Simulation summary

We ran DFT-PBE on palladium (Pd) and found that its free-carrier plasma energy averaged over all directions is 7.065 eV and its bulk resistivity × MFP, directional mean is 4.298 10⁻¹⁶ Ω m². Measurements on Pd (Fm-3m) find a plasma energy of 6.5 eV (crystalline, Drude fit).

When cubic Be₄CuCd [F4̄3m] is calculated with SCAN (remark: doubtful: it includes the strain energy of another functional's geometry), the ΔH_f is 0.00 eV atom⁻¹.

When MnCoCuAl [P4mm] is calculated with DFT-PBEsol (remark: not the ground state), the DOS within ~0.4 eV of E_F is 0.594 states/eV per atom, the spin polarization near the Fermi level is -5.29 % and the maximum spin magnetic moment on a single atom is 3.272 μB.

We ran DFT (LDA) on La2Pt4AlGeSi2 [P4mm] (1 + 1 superlattice) and found that its DOS within ~0.4 eV of E_F is 0.528 states/eV per atom.